Calculated properties

[rev-vdW-DF2] α-cristobalite SiO₂(101) with a surface OCH₃ density of 4.9 nm⁻², band of the antisymmetric C-H stretch of CH3 bonded to O (16 modes per cell), supercell cross-section 1.6 nm² (remark: such values missed their lab check in r2SCAN+rVV10): harmonic wavenumber (intensity-weighted mean) = 2995 cm-1
[rev-vdW-DF2] clean Si(111)-2×2 with adatoms, band of the Si-B stretch of BH3 bonded to Si (mixed with the motion of the slab's own bonds; one mode per cell) at the reacting site after the step B2H6(g) → BH3* + BH3(g) (at an adatom and the nearest rest atom (bare Si and bare Si)), supercell cross-section 1.5 nm² (remark: the product may have lower forms): harmonic wavenumber = 530 cm-1
[HSE06 at r2SCAN's lattice] beta-silicon nitride in #176, B–C complex (B_Si–C_Si), charge 0, C1 symmetry, local vibrational mode: the 3rd highest of 5, in a phonon gap (remark: its lab check passed, but had no case like this): harmonic wavenumber = 831 cm-1
[PBEsol at r2SCAN's lattice] monoclinic HfO2 in P21/c, vacancy of Hf next to interstitial H, charge -1, at a 3-fold site of O, C1 symmetry, local vibrational mode: the 2nd highest of 3, shared by the defect's O and H (remark: its lab check passed, but had no case like this; the structure may be metastable in r2SCAN; the structure changed as it relaxed): harmonic wavenumber = 898 cm-1
[DFT (r2SCAN)] corundum (aluminum oxide), C–Cl complex (C_Al–Cl_O), charge +2, C1 symmetry, local vibrational mode: the highest of 3, mainly a stretch of O-C (remark: its lab check passed, but had no case like this): harmonic wavenumber = 1466 cm-1, harmonic wavenumber (¹³C in place of ¹²C at the defect's C) = 1423 cm-1, harmonic wavenumber (¹⁸O in place of ¹⁶O at an O 1.29 Å from the defect's C) = 1452 cm-1
[rev-vdW-DF2] clean Ge(001)-(2×1) surface, band of the wag of SiH2 bonded to Ge and Si (mixed with the twist of SiH2 bonded to Ge and Si; one mode per cell) at the reacting site after the step Si2H6(g) → Si2H5* + H* (at neighbouring atoms of two dimers in one row (bare Ge and bare Ge)), supercell cross-section 2.6 nm² (remark: the product may have lower forms): harmonic wavenumber = 635 cm-1